Computed values

Within r2SCAN, Ca6Ge5N2 [Pmmn, orthorhombic] is found to have a ⟨q_Bader⟩(Ca) of 1.39 e, a ⟨q_Bader⟩(Ge) of -0.93 e and a ⟨q_Bader⟩(N) of -1.86 e.
Sc2CrRh5B2 [P4/mbm, tetragonal] was studied in r2SCAN, where its ω_p equals 2.35 eV, its r.m.s. Fermi speed equals 3.04 ×10⁵ m/s, its ρλ equals 31.5 ×10⁻¹⁶ Ω m², its plasma frequency along the direction where it is lowest equals 1.85 eV, its largest intraband plasma frequency equals 3.13 eV and its ρ_0λ along the best axis equals 19.6 ×10⁻¹⁶ Ω m².
Within r2SCAN+rVV10, the 237Np Mössbauer spectrum of Cs2Ac2NpSe6 [C2/m] is found to have a Np isomer shift relative to NpAl2 of 0.00 mm/s.
Pd3Au2Al2 [C2/m, monoclinic] was studied in r2SCAN, where its reflectivity at 450 nm equals 48 %, its reflectivity at 550 nm equals 55 %, its reflectivity at 633 nm equals 62 % and its reflectivity at 650 nm equals 63 %.